## Mo(110) slab with a p(2×1) array of O adatoms in threefold-coordinated hollows (½ monolayer), C atom (bonded to 3 H and C) of intact adsorbed RuCpEt(CO)2, coverage 0.89 per nm²
r2SCAN+rVV10 results
shortest C–H bond: 1.09 angstrom
largest bond length d(C–H): 1.10 angstrom
C-C bond distance: 1.51 angstrom
Δz above the uppermost heavy atom of the adsorbate-free surface: 3.1 angstrom

## low-density amorphous InGaZnO<sub>4</sub> (4.75 g/cm³), O atom (bonded to 1 In and 2 Ga at 1.87 to 2.05 Å), defect-free, quenched sample 6
LAK on r2SCAN geometries results
remark: such values missed their lab check; a learned potential made the glass
NQCC C_Q for ¹⁷O: 6.29 MHz

## gas-phase dissociative electron attachment e⁻ + GeH2(SMe2) → GeH(SMe2) + H⁻
ωB97M-V//ωB97X-D3(BJ) results
remark: not checked against measurements
thermodynamic energy threshold E<sub>thr</sub> at 0 K: 2.22 eV

## isolated system of one neutral fluorine atom and one neutral calcium atom, lowest electronic state found, classical scattering by the repulsive part of the potential, by centre-of-mass energy
scalar-relativistic CCSD(T) results
remark: not checked against measurements
momentum-transfer cross section at 100 eV: 2.23 Å²
momentum-transfer cross section at 300 eV: 1.28 Å²
momentum-transfer cross section at 1000 eV: 0.607 Å²
momentum-transfer cross section at 3000 eV: 0.244 Å²

## gas-phase dissociative ionization e⁻ + SbH2(OiPr) → SbH2 + OiPr⁺ (rearranged) + 2 e⁻
r2SCAN-D4//ωB97X-D3(BJ) results
remark: not checked against measurements
thermodynamic energy threshold E<sub>thr</sub> at 0 K: 8.24 eV

## W (110), bare, reaction [C5H7O2]* + Mo(C6H6)2 → [C5H7O2]Mo(C6H6)* + C6H6 at a full inhibitor layer of acetylacetone (enol) (bound by Hacac → C5H7O2* + ½ H2; 2.7 per nm²), 1.48 nm² cell
r2SCAN+rVV10 results
remark: not checked against measurements; a structure isn't fully relaxed; from a constrained structure, not a true saddle
TS energy relative to separated reactants: 1.60 eV

## 2-atom Ni nanocluster on adsorbate-free beta-Si<sub>3</sub>N<sub>4</sub>(0001), lowest form found, unreacted with the surface
rev-vdW-DF2 results
remark: the same calculation in r2SCAN+rVV10 missed its lab check; the surface is metastable, as it has a lower form
−E<sub>form</sub> per atom of the adsorbed cluster, relative to isolated adatoms (positive = stable): 0.04 eV
E<sub>detach</sub> (one atom to an isolated adatom): 0.08 eV
formation energy per atom with respect to bulk metal: 0.30 eV

## bare Ge(100) in the p(2×2) buckled-dimer reconstruction, surface Ge atom (bonded to 2 Ge, and to O of the adsorbate; 0.2 Å above the adsorbate-free surface's top heavy atom) beside reacted N2O (split into N2 (with no bond to the surface) and O (on Ge)), coverage 0.78 per nm²
r2SCAN on r2SCAN+rVV10 geometries results
remark: other products may be lower
Bader atomic charge q(Ge) in the electronic ground state: 0.68 e
Bader charge of Ge with the core hole (hole charge included): 0.63 e

## amorphous SiO<sub>2</sub> film surface with an areal OH density of 4.1/nm², reaction O-H* + Hf(NMe2)4 → O-Hf(NMe2)3* + HNMe2 (Hf(NMe2)4 = tetrakis(dimethylamido)hafnium) at a full inhibitor layer of pivalic acid (bound by tBuCOOH + OH* → C5H9O2* + H2O; 2.8 per nm²), 1.45 nm² cell
r2SCAN+rVV10 results
remark: not checked against measurements; an unconfirmed saddle; one patch of a glass that a learned potential made; the slab has a lower form
TS energy relative to separated reactants: -0.37 eV
activation barrier relative to the adsorbed state: 0.36 eV

## Σ21 (541)[-111] symmetric tilt grain boundary in diamond-cubic Si
DFT (r2SCAN) results
remark: not checked against measurements; may depend on the cell's size
work of separation: 2.84 J/m²

## Cu (space group Fm-3m), Al-Cl pair (Al on Cu's site and Cl on Cu's site), 108-site supercell
DFT (r2SCAN) results
remark: this method missed its lab check on indium's pairs in Cu and Ag
binding energy of the lowest-energy configuration found (positive = attractive): 0.009 eV

## single adsorbed Co atom on Co(0001) surface-alloyed with In to 25% of the top layer
transition-state theory on RPBE results
remark: not checked against measurements; the adatom is metastable, as it's lower once it enters or rearranges the surface; the added element's arrangement is assumed
site-to-site jump frequency per path along the easiest direction at 25 °C: 0.046 s⁻¹
site-to-site jump frequency per path along the easiest direction at 100 °C: 28 s⁻¹
site-to-site jump frequency per path along the easiest direction at 250 °C: 43000 s⁻¹
site-to-site jump frequency per path along the easiest direction at 400 °C: 2.5e+06 s⁻¹

## clean RuAl(110), Cl atom (in Cl2MoO2; bonded to Mo, and to Ru of the surface) of reacted MoO2Cl2 (split into Cl2MoO (on Al and Ru) and O (on Al and Ru)), coverage 1.00 per nm²
RPBE ΔSCF on r2SCAN+rVV10 geometries results
remark: not checked against measurements; other products may be lower
ΔBE(Cl 2p3/2) vs. Cl bonded to Mo in MoO<sub>2</sub>Cl<sub>2</sub>(g) (adsorbate-free surface work function Φ added): -3.01 eV

## wurtzite ZnO(0001) film sandwiched between two Au(111) electrodes under short-circuit boundary conditions, 8 cation planes thick, fcc Au strained to fit the film, abrupt single-domain model, planes counted from the interface that the polarization points away from
r2SCAN+rVV10 results
remark: not checked against measurements; an electrode reconstructed
out-of-plane polar off-centering of cations relative to anions in cation plane 1: 0.58 angstrom
out-of-plane polar off-centering of cations relative to anions in cation plane 2: 0.60 angstrom
out-of-plane polar off-centering of cations relative to anions in cation plane 3: 0.61 angstrom
out-of-plane polar off-centering of cations relative to anions in cation plane 4: 0.61 angstrom
out-of-plane polar off-centering of cations relative to anions in cation plane 5: 0.61 angstrom
out-of-plane polar off-centering of cations relative to anions in cation plane 6: 0.61 angstrom

## single Ir adatom on Ir(111) at an Cl coverage of 0.25 ML
DFT (PBEsol) results
remark: the same calculation in r2SCAN+rVV10 missed its lab check on metal adatoms; a lower site may have been missed; the adatom is metastable, as it's lower once it enters or rearranges the surface; the added element's arrangement is assumed
adsorption energy relative to the free atom (negative = bound): -6.946 eV

## reaction Bi(NH<sub>2</sub>)⁺(g) → Bi⁺(g) + NH<sub>2</sub>(g)
ωB97M-V//ωB97X-D3(BJ) results
remark: not checked against measurements; an atom's spin-orbit lowering may be too small
0 K dissociation energy: 1.96 eV

## first transition state in the aqueous cleavage of the Si-Si bond of Si(SiH3)(OH)2-SiH3 (a cluster model of silicon) by water (helped by ethylenediamine), 3 further explicit waters, etchant at 1 mol/L, associative path; at this point: Si-O forms and 2 H transfers
ωB97M-V/SMD//B3LYP-D4 results
Si-Si WBO (bond to leaving group): 0.91
q<sub>IAO</sub>(central Si): 1.09 e
IAO charge on the leaving Si: 0.32 e
Wiberg bond order (WBO) of the forming silicon–oxygen bond: 0.18

## bilayer of H-WSTe (S-W-Te from the bottom) on MoSe2 in AbA AcA stacking, sites lettered from the bottom, anions in capitals, strained to a common lattice
HSE06-D3(BJ) on r2SCAN+rVV10 geometries results
remark: not checked against measurements
electrostatic potential of the top vacuum region relative to the bottom one: 1494.7 mV

## S on the Ni sublattice at the Σ5 (210)[001] symmetric tilt GB of NiSi<sub>2</sub> with the fluorite structure, one solute atom per 1.30 nm²
RPBE results
remark: not checked against measurements
impurity segregation energy at the most favourable site with respect to a substitutional lattice site in bulk NiSi<sub>2</sub> (negative = exothermic): -2.42 eV

## RbHg2 (space group Imma), r2SCAN structure, axes a < b < c
DFT (PBEsol) results
ρ₀λ product along a (constant mean free path approximation): 18.9 ×10⁻¹⁶ Ω m²
ρ₀λ product along b (constant mean free path approximation): 20.4 ×10⁻¹⁶ Ω m²
ρ₀λ product along c (constant mean free path approximation): 26.6 ×10⁻¹⁶ Ω m²
product of bulk resistivity and electron mean free path ρ<sub>0λ</sub> (constant λ, conductivity averaged over directions): 21.5 ×10⁻¹⁶ Ω m²

## gas-phase dissociative electron attachment e⁻ + dmp → (CH3)2NCH2CH2 + CH2⁻, parent molecule: 3-dimethylaminopropyl radical
PBE0-D3(BJ)//ωB97X-D3(BJ) results
remark: not checked against measurements
thermodynamic energy threshold E<sub>thr</sub> at 0 K: 3.62 eV

## amorphous InGaZnO_x (In/Ga/Zn molar ratio 5/1/6), In atom (bonded to 5 O; to 6 O without the defect; 2.26 Å from the defect) at an O vacancy (charge +2; the missing O was bonded to 1 In and 3 Zn; nearest metals Zn at 2.0 Å, In at 2.3 Å, Zn at 2.4 Å, Zn at 2.5 Å and In at 3.6 Å)
HSE06 on r2SCAN geometries results
remark: such values missed their lab check, which had only other elements; a learned potential made the glass
¹¹⁵In nuclear quadrupole coupling constant (C_Q): 234 MHz

## reaction Ti(N(CH3)2)* → Ti(CH3NCH2)* + H* on Al-terminated γ-TiAl(110)
harmonic transition-state theory on r2SCAN+rVV10//rev-vdW-DF2 results
remark: the same calculation in rev-vdW-DF2 missed its lab check on barriers; the energy of spin polarization is rev-vdW-DF2's; the barrier may be too low, as DFT didn't follow the whole path; the slab's lower magnetic state isn't used
log10 of the forward rate constant in s⁻¹ at 200 °C: 7.9
log10 of the forward rate constant in s⁻¹ at 300 °C: 8.8
log10 of the forward rate constant in s⁻¹ at 400 °C: 9.4

## φ-AgIn<sub>2</sub>, r2SCAN structure
hybrid DFT (HSE06) results
ρ₀λ product along a (constant mean free path approximation): 9.44 ×10⁻¹⁶ Ω m²
ρ₀λ product along c (constant mean free path approximation): 9.46 ×10⁻¹⁶ Ω m²
product of bulk resistivity and electron mean free path ρ<sub>0λ</sub> (constant λ, conductivity averaged over directions): 9.44 ×10⁻¹⁶ Ω m²